We ran HSE06 on an N vacancy near the interface of Si3N4 on the polar faces of Al0.25Ga0.75N (1.2 Å into the amorphous Si3N4 from interface 1, the metal face, (0001), of Al0.25Ga0.75N against Si3N4, at a site bonded to 1 Ga + 2 Si) (remark: one site in one model; this method missed its lab check) and found that its transition level above valence band of Al0.25Ga0.75N (+3/+1) is 1.03 eV, its transition level below conduction band of Al0.25Ga0.75N (+3/+1) is 2.69 eV, its transition level above valence band of amorphous Si3N4 (+3/+1) is 0.35 eV and its transition level below conduction band of amorphous Si3N4 (+3/+1) is 4.10 eV.
When the reaction cyclo[CH2CH2CH2CHCHCH]* → chd* + H* on N/Ti-terminated TiN(100) (chd: 1,3-cyclohexadiene) is calculated with rev-vdW-DF2 (remark: this method missed its lab check), the activation barrier from the adsorbed reactant is 1.27 eV.
We ran B2GP-PLYP-D3(BJ)//ωB97X-D3(BJ) on the gas-phase dissociation Si(OMe)3(OAc) → Si(OMe)3 + OAc (remark: not checked against measurements) and found that its bond dissociation energy at 0 K is 5.38 eV.
When SiH4 at the mono-H-terminated Si(111) surface, one H per topmost Si (non-dissociative adsorption, θ = 0.87 nm⁻²) is calculated with r²SCAN+rVV10, the deformation energy of the surface is 0.00 eV, the deformation energy of the adsorbate is 0.00 eV, the interaction energy of the deformed adsorbate and surface is -0.12 eV, the nonlocal dispersion term of the adsorption energy is -0.10 eV, the zero-point energy change on adsorption is 0.03 eV and the highest harmonic wavenumber of the adsorbate is 2239 cm-1.